First-principles data

| compound | system | method | remark | result |
|---|---|---|---|---|
| CF4/Ir(211) adsorption system | - | RPBE//rev-vdW-DF2 | the same calculation in rev-vdW-DF2 missed its lab check | E_ad (negative = bound) 0.09 eV; formation energy referenced to gas-phase HF, CH4 and H2 3.06 eV |
| SiH4 on acac-precovered Ru(0001) (2.5 acac/nm²) | 1.59 nm² cell, acac: acetylacetonate | RPBE//rev-vdW-DF2 | the same calculation in rev-vdW-DF2 missed its lab check on clean surfaces; an adsorbed state may be short-lived; only a state on top of the layer, and a chemisorbed one may have been missed; it may split as it lands | E_ad (negative = bound) 0.12 eV |
| atomic Cl adsorbed on β-Si3N4(0001) with 6.0 Cl and 6.0 NH per nm² | coverage 0.67 per nm² | rev-vdW-DF2//r2SCAN+rVV10 | not checked against measurements | energy of adsorption, negative when adsorption is favorable -0.47 eV; adsorption energy referenced to half a gas-phase Cl2 molecule 0.94 eV |
| C2H2 adsorbed on Al/Ni-terminated NiAl(110) precovered with 3.2 I per nm² | 0.94 nm² cell | rev-vdW-DF2 | this method missed its lab check on clean surfaces | E_ad (negative = bound) -2.26 eV; change in adsorption energy relative to the clean surface (positive = weaker binding) -0.11 eV |
| NO on fluorinated α-Al2O3(0001) with 15.3 bridging F/nm² | molecular adsorbate, areal density 0.73 nm⁻² | RPBE-D3//r2SCAN+rVV10 | not checked against measurements | energy of adsorption, negative when adsorption is favorable -0.11 eV |
| HBr on the clean Ta-terminated (0001) surface of θ-TaN | molecular adsorbate, areal density 1.12 nm⁻² | r2SCAN+rVV10 | this method missed its lab check; the surface is metastable, as it has a lower form; at best metastable, as a reacted form is lower in r2SCAN+rVV10 | energy of adsorption, negative when adsorption is favorable -0.52 eV |
| O3 adsorbed on Si0.5Ge0.5(100) with OH on the Si and H on the Ge of each dimer, on alternate sides of the row | molecular adsorbate, areal density 0.82 nm⁻² | rev-vdW-DF2//r2SCAN+rVV10 | not checked against measurements; the gap nearly closes, so it's sensitive to the cell and method; one random arrangement of the alloy; at best metastable, as a reacted form is lower in r2SCAN+rVV10; a bond of the surface opens | energy of adsorption, negative when adsorption is favorable -1.08 eV |
| atomic N adsorbed on amorphous SiO2 with 4.1 F per nm² | adsorbate loading of 0.69 per nm² | ωB97M-V//r2SCAN+rVV10 | not checked against measurements; distant slab atoms move, so it may depend on the cell's size; one small patch, and a learned potential made the glass; the surface is metastable, as it has a lower form; a bond of the surface opens | energy of adsorption, negative when adsorption is favorable -0.68 eV; adsorption energy referenced to half a gas-phase N2 molecule 4.33 eV |